First-principles data

SrTiO3 (perovskite, 4 f.u. cell, 1 Zr in place of Ti), fully relaxed | HSE06 on r2SCAN+rVV10 geometries (remark: not checked against measurements) | relative energy ΔE referenced to 0.75 perovskite SrTiO3 and 0.25 perovskite SrZrO3: 56.6 meV per formula unit